Calculated properties

| formula | case | method | remark | integrated IR absorption intensity per cell, polarised along the surface normal [km/mol] |
|---|---|---|---|---|
| otherwise H-covered Si(110) | band of the Si-H stretch of SiH bonded to three Si (3 modes per cell) at the reacting site after the step PH3(g) → PH2* + H* (at two bonded surface atoms (bare Si and bare Si)), 1.3 nm² cell | DFT (PBEsol) | not checked against measurements; the product may have lower forms | 22 |
| (101) surface of α-cristobalite SiO2 with 4.9 Q³ silanols/nm² | band of the antisymmetric Mo-Cl stretch of Cl bonded to Mo (one mode per cell) at the reacting site before the step O-MoCl4* + H2O → O-MoCl3(OH)* + HCl (earlier: MoCl5 binds at O-H and loses Cl as HCl), cell covering 1.6 square nanometres | r2SCAN+rVV10 | not checked against measurements; less sure, as it couples to atoms that were held | 3.1 |